According to DFT-r2SCAN, MnFeCo2 [Imm2] has an elastic stiffness C44 of 66.6 GPa, an elastic stiffness C55 of 123 GPa and an elastic stiffness C66 of 150 GPa. According to r2SCAN+U, monoclinic Co₃Na₅F₁₄ [P2₁/c, no. 14] has an elastic stiffness C44 of 28.7 GPa, an elastic stiffness C55 of 23.1 GPa, an elastic stiffness C66 of 23.3 GPa, an elastic stiffness C15 of -3.4 GPa, an elastic stiffness C25 of -5.9 GPa and an elastic stiffness C35 of -3.7 GPa.